[HSE06 on r2SCAN geometries] amorphous InGaZnO₄ (a-InGaZnO₄), Zn atom (neighbours O at 1.91, 1.98, 1.98 and 2.09 Å; nearest metal Zn at 2.98 Å; 2.79 Å from the defect) at interstitial H (charge +1; as a hydroxyl; nearest metals In at 2.4 Å, In at 2.7 Å, Zn at 2.8 Å, Ga at 2.8 Å and In at 2.9 Å) (remark: such values missed their lab check; a learned potential made the glass): ⁶⁷Zn NMR quadrupolar coupling parameter C_Q = -26.1 MHz, EFG tensor asymmetry = 0.39